Computed values

orthorhombic Hf5Pt6Zr5 (Amm2) ((001)-plane biaxial strain: +1.5%, cell clamped out of plane) was studied in r²SCAN, where its average distance from each atom to its closest neighbor equals 2.788 Å, its shortest Zr–X distance (X in the first shell) equals 2.705 Å and its longest Zr–X distance (X = first-shell neighbor) equals 3.484 Å.
monoclinic Al5Co2MnNiPt (Pm) (keeping the Fe5Co2MnPtNi lattice) was studied in GGA-PBEsol, where its average distance from each atom to its closest neighbor equals 2.431 Å and its average distance from the Al site to the atoms in its nearest-neighbour shell equals 2.593 Å.